Computed values

- Cu2FeGeSe4 (Fmm2), Co substituting for Cu, 1 in 8: PBEsol a-axis lattice constant 7.804 Å, cell parameter along the b axis 7.807 Å, c-axis lattice parameter 10.97 Å, average distance from the impurity site to the 4 nearest atoms 2.303 Å, atomic volume change ΔΩ/Ω0 -0.431 %
- Mg2Mo3O8 (P63mc), Be substituting for Mg (4-fold site), 1 in 4: PBEsol (remark: doubtful: this method may have relaxed the cell to another structure than the given one) density of states within about 0.4 eV of the Fermi energy 0.073 states/eV per atom
- Cu1 Sc1 Se2 (P3m1, no. 156), (11-20) facet, 11.7 Å thick film: r2SCAN+SOC IP 5.0 eV
- Au4 Hf1 Pd4 (I4/mmm, no. 139), (001) facet, 5.8 Å thick film: PBEsol electron work function 4.9 eV